Simulation summary

Mg2ZrTiO6 [P4/mmm, #123] by SevenNet-0 (machine-learned potential) -> cell volume per atom 12.8 Å^3/atom